{"formula": "cubic cadmium selenide CdSe", "sg": "F-43m", "case": "(110) surface plane, bulk cleaved between atomic layers separated by 2.17 Å, 19.5 Å slab with Cd and Se in each outermost layer, after relaxation in the 1×1 in-plane cell", "xc": "r2SCAN meta-GGA", "remark": "on a k-mesh that may miss the band edges", "computed band gap of the slab (with its surface states) [eV]": 1.38}
{"formula": "amorphous HfO2 with fluorine, reconstructed", "case": "recoil ejection of F from the surface, momentum imparted along the outward normal to F lying 1.66 Å below the uppermost atom and held to the surface by 2 F-Hf bonds, 1.19 nm² surface cell at 0 K", "xc": "r2SCAN meta-GGA", "remark": "a learned potential made the glass; on a coarse k-mesh that may miss the band edges", "computed band gap of the slab (before the kick) [eV]": 4.32}
{"formula": "α-Al2O3(0001) after fluorination, with 15.3 bridging F per nm²", "case": "recoil ejection of F from the surface, 1.37 nm² cell at 0 K, topmost F with 2 F-Al bonds to the surface, kick at 25° from the outward normal and a random open azimuth", "xc": "r2SCAN meta-GGA", "remark": "on a coarse k-mesh that may miss the band edges", "computed band gap of the slab (before the kick) [eV]": 7.76}